Ca3Ni2Sn4 (space group C2/m) by MACE-MPA-0 (machine-learned potential) → incompressibility 45 GPa
Sc₈As₃Se₄ (space group C2/m) by PBEsol → incompressibility 85 GPa
Cs₂BaCd₂O₄ (space group C2/m) by SevenNet-l3i5 (machine-learned potential) → incompressibility 35 GPa
Sr₂ZnPBi (space group P2₁/m) by PBEsol → incompressibility 34 GPa
Lu₈O₈H₇F (space group R3m) by PBEsol → incompressibility 130 GPa
UNi₄Pt (space group R3m) by r²SCAN → incompressibility 206 GPa
ZrSnPtS₆ (space group Cm) by rVV10 → incompressibility 39 GPa
HfZr₃O (space group Pm-3m) by r²SCAN → incompressibility 135 GPa
MgTlO₆I (space group P312) by SevenNet-0 (machine-learned potential) → incompressibility 97 GPa
SrCa₂Ni₉ (space group R-3m) by SevenNet-l3i5 (machine-learned potential) → incompressibility 102 GPa
Nb₂V₂B₃ (space group C2/m) by PET-OMAD-S (machine-learned potential) → incompressibility 175 GPa
Mn₄NiAuN₂ (space group P-6m2) by r²SCAN (remark: doubtful) → incompressibility 129 GPa